Simulation summary

compound, space group, functional, result
YSc3S4, Cmmm, DFT-r2SCAN, ρλ along the worst axis 10.5 ×10⁻¹⁶ Ω m²
LiTlSrCl4, P21/m, r2SCAN+rVV10, average partial charge on lithium by Bader partitioning 0.89 e; average partial charge on thallium by Bader partitioning 0.78 e; average partial charge on strontium by Bader partitioning 1.63 e; average partial charge on chlorine by Bader partitioning -0.82 e
Pd4Pt2In, C2/m, DFT-r2SCAN, elastic stiffness C44 75.3 GPa; elastic stiffness C55 45.5 GPa; elastic stiffness C66 91.9 GPa; elastic stiffness C15 -24.2 GPa; elastic stiffness C25 7.9 GPa; elastic stiffness C35 19.3 GPa
K2LiPS4, Fddd, r2SCAN+rVV10, E_f -1.11 eV atom⁻¹
CaNiGa3, "Cmcm, #63", DFT-r2SCAN, modulus of the nickel nuclear quadrupole coupling e²Qq/h 6.56 MHz; max. NQR freq. (Ni) 3.48 MHz
Ag5Si2Te7, "Cc, #9", r2SCAN+rVV10, atomic volume 29.8 Å³/atom
LaRh2PdB, P4/mmm, DFT-r2SCAN, mean interband ε″ (800–2500 nm) 16
ZrRhIn2, Cmcm, DFT-r2SCAN, n(In 5p) per atom summed over filled states 2.2; mean energy of the filled indium 5p states measured from the Fermi level -3.25 eV
Ba2AgP2, "C2/m, #12", r2SCAN+rVV10, slope of Eg versus pressure -23.4 meV/GPa; theoretical band gap volume deformation potential 1.22 eV; theoretical logarithmic volume derivative of the minimum direct bandgap 1.22 eV; bulk modulus B 52.1 GPa
InPa(BO3)2, "C2/c, #15", r2SCAN shifted to the HSE06 gap, optical absorption edge at 1 μm⁻¹ (direct transitions only) 3.11 eV; theoretical absorption threshold measured from the band-gap energy 0.08 eV; optical absorption edge at 10 μm⁻¹ (direct transitions only) 3.50 eV; direct absorption coefficient at 589 nm 0.00 per μm; ideal solar conversion efficiency of a 0.5 micron thick PV cell without phonon-assisted absorption 3.4 %
CaMgGa, Pnma, DFT-r2SCAN, modulus of the magnesium nuclear quadrupole coupling e²Qq/h 2.31 MHz; max. NQR freq. (Mg) 0.661 MHz; principal EFG component Vzz at the Ga site 3.32 ×10²¹ V/m²; EFG asymmetry parameter η at the Ga site 0.72; modulus of the gallium nuclear quadrupole coupling e²Qq/h 13.7 MHz; max. NQR freq. (Ga) 7.44 MHz
ZrH2S, R3m, DFT-r2SCAN, energy separation between the two highest valence bands 2.24 eV
La3Al4Sn2, "C2/m, #12", DFT-r2SCAN, λ at the reflectance dip 490 nm; reflectivity at the dip 45 %
Hf5Co6Zn, "Immm, #71", DFT-r2SCAN, atomic volume 15.1 Å³/atom
RbGaZrBr6, P-31c, r2SCAN+rVV10, shortest Zr–Br distance 2.64 Å; shortest Ga–Br distance 3.03 Å; shortest Rb–Br distance 3.35 Å
Cs2NaWCl6, "Fm-3m, #225", r2SCAN+U+rVV10 shifted to the HSE06 gap, long-wavelength refractive index 1.83; ε∞ 3.33; n at 589 nm 1.86; Abbe number (νd) 30; optical absorption edge at 1 μm⁻¹ (direct transitions only) 3.93 eV; theoretical absorption threshold measured from the band-gap energy 0.78 eV